Computed values

a-InGaZnO4 obtained at a quenching rate of 270 K ps⁻¹, In atom (bonded to 5 O; to 6 O without the defect; 2.39 Å from the defect) at an O vacancy (charge 0; the missing O was bonded to 2 In and 2 Zn; nearest metals Zn at 1.5 Å, Zn at 1.9 Å, In at 1.9 Å, In at 2.4 Å and Ga at 3.5 Å) by HSE06 on r2SCAN geometries (remark: such values missed their lab check, which had only other elements; a learned potential made the glass) => quadrupole coupling C_Q of ¹¹⁵In 298 MHz